DFT-PBEsol run on HfZrV2N4 (P4/mmm) finished: heat of formation = -1.41 eV per atom
DFT-PBE run on half-Heusler TiNiGe (F-43m, no. 216) finished: Voigt-Reuss-Hill Poisson ratio ν_VRH = 0.260, speed of sound (longitudinal, polycrystalline) = 6.258 km s⁻¹, transverse wave speed c_T in a polycrystalline solid = 3.565 km s⁻¹, elastic Debye temperature θ_D = 476.6 K, hole effective mass m_h* harmonically averaged over directions = 0.876 mₑ